DFT results

Crystal & Space group & System & Functional & Remark & Result \\
\hline
clean Mo(110) & - & ordered monolayer of the sulfonic acid C4H10O3S (R-SO3H → RSO3* + ½ H2, R = butyl), packing density 4.09 molecules/nm², 2 per supercell & r2SCAN+rVV10 on rev-vdW-DF2 geometries & this kind of calculation missed its lab check; such changes were mostly too negative & work function change upon coating -3.04 eV \\
Sc-substituted m-phase Hf0.5Zr0.5O2 (P21/c) with a Sc cation fraction of 6.25% and a compensating O-vacancy fraction of 1.56% & - & polar-phase (111) in-plane lattice, ε_∥ = +2%, this phase in its lowest-energy epitaxial orientation, single quasirandom Hf15Zr15Sc2O63 supercell & DFT-LDA & not checked against measurements & energy relative to the polar orthorhombic Pca2_1 film -10.8 meV per formula unit \\
surface decomposition of OSiO* to SiO* + O* on the Si termination of Mo3Si(110) & - & - & rev-vdW-DF2 & - & Si-O bond length in the transition state (breaking bond) 2.35 Å; ν_imag of the transition state (magnitude, slab frozen) 158 cm^-1; transition-state net Bader charge of the adsorbate -2.05 e; ZPE difference between transition state and initial state -0.04 eV \\
clean Co(0001) & - & surface Co atom (bonded to 9 Co, and to F of the adsorbate; 0.1 Å above the adsorbate-free surface's top heavy atom; one of 3 alike) beside intact adsorbed MoF6, coverage 1.19 × 10¹⁴ cm⁻² & r2SCAN ΔSCF on r2SCAN+rVV10 geometries & its lab check passed, but had no case like this; its calibration, in a metal, may not carry over; at best metastable, as a reacted form is lower; about the mean of a spin-split line & Co 2p3/2 core-level binding energy relative to E_F (calibrated against one experimental peak) 778.26 eV \\
gas-phase reaction e + ScH2(NH2) → NH2⁺ + ScH2 + 2e & - & - & PBE0-D3(BJ)//ωB97X-D3(BJ) & not checked against measurements & minimum energy thermochemically required for the reaction at 0 K 15.35 eV \\
pair of neutral Zn and Bi atoms in vacuum & - & lowest-energy state found, separate α and β spatial orbitals & scalar-relativistic r2SCAN & - & ⟨S²⟩ at 0.8 Å 0.75; ⟨S²⟩ at 0.9 Å 0.75; ⟨S²⟩ at 1 Å 0.76; ⟨S²⟩ at 1.1 Å 0.76; ⟨S²⟩ at 1.2 Å 0.76; ⟨S²⟩ at 1.3 Å 0.76 \\
non-crystalline Al2O3 with 7.2 surface OH groups per square nanometer & - & reaction [C4H4N]* + MoO2Cl2 → Cl* + [C4H4N]MoO2Cl at a full inhibitor layer of pyrrole (bound by pyrrole + OH* → C4H4N* + H2O; 2.7 per nm²), less one molecule per cell,, 1.11 nm² supercell, gas pressure 10 Pa & transition-state theory on rev-vdW-DF2//r2SCAN+rVV10 & not checked against measurements; from a constrained structure, not a true saddle; one patch of a glass that a learned potential made; the slab has a lower form; with estimated vibrations & log10 k_fwd (k_fwd in s⁻¹, adsorbed reactant) at 400 °C 3.8 \\
organosilicate glass (SiCOH) with CH2 as a quarter of its bridges (modelled as Si32C16O48H32) & - & one triplet O2 molecule, at one cell's bottleneck, in a ring of 8 Si, 2 C and 6 O atoms, centred 2.11 Å from the nearest atom of the undisturbed glass, closest contact O to H 2.23 Å & r2SCAN+rVV10 & not checked against measurements; the glass is a bond-switching model; the search can miss sites where the gas takes an electron or reacts & energy barrier for permeation from the gas phase to the highest saddle point on the most favourable path through the glass 0.56 eV; activation energy for diffusion, from the most stable site to the top of the easiest path through the glass 0.85 eV; zero-point energy (ZPE) correction to the energy barrier for permeation 0.05 eV \\
α-quartz SiO2 & P3221 & Bi on Si's site, charge +1 & r2SCAN meta-GGA & such values missed their lab check; the frozen core may make Si's shifts 10 to 20% too large & initial-state Si 2p core-level binding energy shift relative to the pristine crystal, averaged over 3 atoms at 3.3 Å from the defect center (lower value of 2 inequivalent site types at that distance) 1.00 eV; initial-state Si 2p core-level binding energy shift relative to the pristine crystal for an atom 3.3 Å from the defect center (higher value of 2 inequivalent site types at that distance) 1.06 eV \\
non-crystalline Si3N4 with 4.3 surface NH2 and 4.3 surface NH per square nanometer & - & reaction NH2* + benzotriazole → C6H4N3* + NH3, 1.16 nm² of surface per supercell & r2SCAN+rVV10 & this method missed its lab check on barriers; its edge-sharing tetrahedra may be unusually reactive; one patch of a glass that a learned potential made; the saddle may be that of another motion; the slab has a lower form & transition-state energy relative to the adsorbed state 1.17 eV; TS energy relative to separated reactants 0.09 eV \\
reduced-density amorphous InGaZnO4 (ρ = 4.75 g cm⁻³) & - & O atom (of a hydroxyl; neighbours Zn at 2.11 Å (which has 4 O), In at 2.24 Å (5 O), Zn at 2.25 Å (4 O); H at 0.975 Å; 0.98 Å from the defect) at interstitial H (charge +1; as a hydroxyl; nearest metals Zn at 2.4 Å, Zn at 2.4 Å, Ga at 2.7 Å, In at 2.9 Å and Zn at 3.4 Å), broadened by 1 eV, energy scale aligned to the experimental peak of ZnO & r2SCAN with a full core hole & not checked against measurements; a learned potential made the glass & O K-edge XANES peak height (absolute cross section, peak 1 of 2) 1.27 Mb; X-ray absorption cross-section σ at the 2nd of 2 O K-edge peaks 0.96 Mb \\
gaseous Rh(Me-amd)2 & - & name: bis(N,N'-dimethylacetamidinato)rhodium & ωB97X-D3(BJ) & - & Rh partial atomic charge (Hirshfeld) 0.33 e; Hirshfeld charge on each N,N'-dimethylacetamidinato ligand -0.16 e; spin population (Hirshfeld) of the rhodium atom 0.82; Hirshfeld spin population on each N,N'-dimethylacetamidinato ligand 0.09 \\
amorphous In-Ga-Zn oxide (In:Ga:Zn = 2:2:1) & - & O atom (bonded to 3 Ga; 2.68 Å from the defect) at interstitial H (charge -1; as H on metal; nearest metals Ga at 1.8 Å, In at 2.0 Å, In at 2.7 Å, In at 3.0 Å and Ga at 3.0 Å) & LAK on r2SCAN geometries & such values missed their lab check; a learned potential made the glass; usually not the lowest form at this charge & NQCC C_Q for ¹⁷O 5.29 MHz \\
bare Ru(0001) & - & tricarbonyl(trimethylenemethane)ruthenium adsorbed on a full inhibitor layer of benzenethiol (bound by PhSH → C6H5* + S* + ½ H2; 1.9 per nm²), 1.57 nm² cell & transition-state theory on rev-vdW-DF2//r2SCAN+rVV10 & not checked against measurements; it binds more strongly between the inhibitors; rates may be too high at low temperature; with estimated vibrations & base-10 logarithm of the rate constant for desorption of the intact molecule in s⁻¹ at 150 °C 12.6 \\
gas-phase reaction Si(CH3)3(NHSi(CH3)3) + cyclo[OSiH2OSiH2] → Si(CH3)3(NHSiH2OSiH2OSi(CH3)3) & - & second reactant: a molecular model of a siloxane ring of two Si; surface modeled: silica & ωB97M-V//ωB97X-D3(BJ) & not checked against measurements & heat of reaction ΔH at 298 K -160.7 kJ/mol; Gibbs free energy of reaction at 100 °C and 1 bar -101.9 kJ/mol; Gibbs free energy of reaction at 200 °C and 1 bar -84.5 kJ/mol; Gibbs free energy of reaction at 300 °C and 1 bar -67.0 kJ/mol; Gibbs free energy of reaction at 400 °C and 1 bar -49.4 kJ/mol \\
disordered RuO2 layer on Ru(0001), with 3.8 OH per nm² (a model of ruthenium's native oxide) & - & reaction MoCl5 → MoCl4* + Cl* at a full inhibitor layer of acetic acid (bound by AcOH + OH* → C2H3O2* + H2O; 3.8 per nm²), less one molecule per cell,, 1.57 nm² cell, gas at 10 Pa & transition-state theory on rev-vdW-DF2//r2SCAN+rVV10 & not checked against measurements; its electronic state is in doubt; one patch of a glass that a learned potential made; the reference layer relaxed to a lower form; with estimated vibrations & log10 k_fwd (k_fwd in s⁻¹, adsorbed reactant) at 400 °C 10.0 \\
V_O with 2 added F near the a-HfO2/a-InGaZn4O7 interface & - & 0.9 Å into the a-InGaZn4O7 from interface 2 & HSE06 hybrid DFT & one site in one model; a nearby site is lower; a lower state of another sort isn't counted; a lower structure may be missing; not checked against measurements & binding energy of 2 F relative to free atoms (positive = bound), with the Fermi level at the valence band maximum of amorphous InGaZn4O7 6.00 eV; E_B (positive = exothermic binding) from 2 atomic F, midgap E_F in a-InGaZn4O7 8.48 eV \\
monoclinic HfO2 & P21/c & Sc on Hf's site next to interstitial H, net spin 1 μB at charge -1 and 0 μB at charge -2 & r2SCAN meta-GGA & one charge is never the lowest (negative U); the pair isn't bound at some charges; one vibration describes it poorly; from an extrapolated curve; such values missed their lab check & dimensionless Huang–Rhys coupling constant S for the defect relaxing in charge state -2 from its charge -1 geometry 57 \\
gas-phase reaction Mo(NEtMe)5 → Mo(NEtMe)4 + NEtMe & - & - & r2SCAN-D4//PBE0-D3(BJ) & not checked against measurements & enthalpy of bond dissociation at 298 K 133.6 kJ/mol \\
Ta2N & P-31m & F migration by the interstitial mechanism, in the fastest direction, within the (001) plane, under 1 bar of F2, as if the solution stayed dilute and no compound formed & RPBE + harmonic transition-state theory on rescaled r2SCAN geometries and vibrations & not checked against measurements; reaching this path from the most stable site may cost more & log₁₀ of the permeability Φ (atoms m⁻¹ s⁻¹) at 100 °C 2.2; log₁₀ of the permeability Φ (atoms m⁻¹ s⁻¹) at 400 °C 9.0; log₁₀ of the permeability Φ (atoms m⁻¹ s⁻¹) at 800 °C 12.3 \\
gas-phase dissociative ionization e⁻ + Rh(acac)(CO) → Rh(CO)⁺ + acac + 2 e⁻ & - & acac: acetylacetonato & r2SCAN-D4//ωB97X-D3(BJ) & not checked against measurements & minimum energy thermochemically required for the reaction at 0 K 11.63 eV \\
gas-phase reaction Zr(NiPr2)4 → Zr(NiPr2)3 + NiPr2 & - & - & a collision-limit estimate on r2SCAN-D4//PBE0-D3(BJ) & not checked against measurements; the functionals disagree widely & log10 of an upper bound on the high-pressure rate constant in s⁻¹ at 200 °C -10.6; log10 of an upper bound on the high-pressure rate constant in s⁻¹ at 300 °C -5.0; log10 of an upper bound on the high-pressure rate constant in s⁻¹ at 400 °C -1.0 \\
aqueous cleavage of the Si-Si bond of SiH2(OH)-SiH2BH3⁻ (a cluster model of boron-doped silicon) by OH⁻ & - & explicit solvation by 3 further H2O, 1 mol dm⁻³ etchant, by an associative mechanism & r2SCAN-D4/SMD//B3LYP-D4 & this method missed its lab check; continuum solvation is poor at so high a charge; B3LYP-D4 and ωB97M-V disagree, so the saddle may be misplaced & Gibbs free energy barrier at 25 °C (largest rise from the reactants or any preceding minimum) 93.9 kJ/mol; decadic logarithm of the Eyring–Polanyi rate per bond in s⁻¹ at 25 °C with etchant at 1 mol dm⁻³ -3.7 \\
beta-Ga2O3 & C2/m & As on Ga's site, octahedral Ga site, neutral & r2SCAN meta-GGA & - & off-center displacement of As 0.12 Å \\
an intermediate of the gas-phase reaction Hf(N(CH3)2)3Cp + cyclo[OSiH2OSiH2] → Hf(OSiH2OSiH2N(CH3)2)(N(CH3)2)2Cp & - & singlet, with both the old and the new bonds; second reactant: a molecular model of a siloxane ring of two Si; surface modeled: silica & ωB97X-D3(BJ) & - & ΔS(298 K, 1 bar) relative to separated reactants -214.5 J/(mol K); Σq_Hirshfeld (atoms of reactant 1) 0.20 e \\
wurtzite zinc(II) oxide & P6_3mc & phosphorus dopant on an oxygen site (P_O), charge 0, spin 1/2, about C1 symmetry, nucleus: O with 4 Zn at 1.97 to 1.98 Å, 3.22 Å from the atom with the most spin & HSE06 hybrid DFT & - & atomic p spin population ρ_p (PAW sphere) 0.050 electrons \\
MnP-type zirconium monotelluride & - & relaxed using the r2SCAN functional, b the shortest axis and a the longest & r2SCAN meta-GGA & - & areal ballistic conductance for transport normal to the (111) plane 0.194 ×10¹⁵ S/m² \\
vacuum-separated ZrO2 (011) slab containing 8 cation planes and constructed from the non-centrosymmetric orthorhombic structure (space group Pca2_1) & - & polar along c, 1 N_O (positive face) and 1 F_O (negative face) per 38 Å² surface cell & r2SCAN+rVV10 & not checked against measurements & effective co-ordination number of cation layer 1, counting inwards from the face with positive bound polarisation charge 5.5; effective co-ordination number of cation layer 2, counting inwards from the face with positive bound polarisation charge 6.3; effective co-ordination number of cation layer 3, counting inwards from the face with positive bound polarisation charge 6.5; effective co-ordination number of cation layer 4, counting inwards from the face with positive bound polarisation charge 6.6; effective co-ordination number of cation layer 5, counting inwards from the face with positive bound polarisation charge 6.7; effective co-ordination number of cation layer 6, counting inwards from the face with positive bound polarisation charge 6.6 \\
an isolated pair of neutral Zr and Cd atoms & - & lowest electronic state found, positive if the Cd end is positive & scalar-relativistic r2SCAN & - & dipole moment at a separation of 1.3 Å -5.88 D; dipole moment at a separation of 1.4 Å -5.78 D; dipole moment at a separation of 1.5 Å -5.47 D; dipole moment at a separation of 1.6 Å -2.67 D; dipole moment at a separation of 1.8 Å -2.23 D; dipole moment at a separation of 2 Å -1.68 D \\
oxygen vacancy (V_O) close to the interface between amorphous Al2O3 and amorphous InGaZnO4 & - & 0.6 Å into the a-Al2O3 from interface 1 & TASK & one site in one model; shallow levels aren't counted; a lower structure may be missing & Fermi-level-independent charge state in the band gap of amorphous InGaZnO4 2 e \\
lone Cu ad-atom on W(100) & - & - & r2SCAN+rVV10 & this method missed its lab check on metal adatoms; the program warned about an electronic state; the slab's magnetism may be an artefact & adatom adsorption energy E_ads (gas-phase atom as zero, negative if bound) -4.326 eV \\
gas-phase reaction WCl6 + SiH4 → WHCl5 + SiH3Cl & - & - & transition-state theory on ωB97M(2)//ωB97M-V & not checked against measurements & log10 k_eff (s⁻¹) per molecule at 100 Pa co-reactant pressure and 200 °C -5.7; log10 k_eff (s⁻¹) per molecule at 100 Pa co-reactant pressure and 300 °C -4.0; log10 k_eff (s⁻¹) per molecule at 100 Pa co-reactant pressure and 400 °C -2.8 \\